Simulation summary

r2SCAN+rVV10 predicts that KCuS (Pnma) has a mean atomic volume of 28.6 A^3/atom.

r2SCAN gives HfTiB4 (P6/mmm) a mean atomic volume of 9.2 A^3/atom.